Compound  Symmetry  Case  Method  Remark  Result
As2S2Te  #160  -  r2SCAN+rVV10  -  V/N 22.7 A^3/atom
Ca4Cu4SbAs3  #107  -  SevenNet-l3i5 (machine-learned potential)  -  transverse sound velocity vt of the polycrystalline aggregate 2.096 km/s; θD from elastic constants 254.5 K
yttrium scandium indium nitride (Y2ScInN4)  #123  -  HSE06  -  V/N 13.3 A^3/atom
europium lanthanum palladium antimonide (EuLaPd2Sb2)  #164  -  HSE06  -  C13 33.27 GPa; C33 82.10 GPa; C44 30.26 GPa; largest atomic spin magnetic moment 6.985 μ_B; Hill-averaged Poisson ratio 0.313; isotropic aggregate VP 3.694 km/s
FePb  Cmmm  -  r2SCAN  -  DOS within ~0.4 eV of EF 0.551 states/eV per atom; spin polarization ratio near the Fermi energy -25.43 %; Γ-point frequency of the computational cell's topmost phonon branch 224.6 cm^-1; largest atomic spin magnetic moment 2.872 μ_B
YAuCu  I4mm  -  PBEsol  -  ΔEf -0.52 eV per atom
RhTeS2  #12  -  HISS  -  computed bandgap energy 0.00 eV
SeAs2O6F2  #147  -  r2SCAN+D3(BJ)  -  ΔEf -1.19 eV per atom
SrRuIrS6  P312  -  optB88-vdW  doubtful: it relaxed to a cell whose proportions differ from the given one's by over 8%  DOS within ~0.2 eV of EF 0.723 states/eV per atom
Ga2B5N6P  #160  -  r2SCAN  -  ΔEf -0.53 eV per atom
TiSi3C4  #160  at a pressure of 8 GPa  r2SCAN  -  lattice constant a 3.090 Å; c-axis lattice parameter 30.82 Å; density 3.522 g cm⁻³; average nearest-neighbor distance 1.882 Å; shortest center-to-vertex distance in the Ti coordination polyhedron 1.962 Å; first-shell Ti bond distance (max.) 2.052 Å
NaLiCa2AsP  #6  superlattice period 2 + 2  PBEsol  -  static relative permittivity 10.7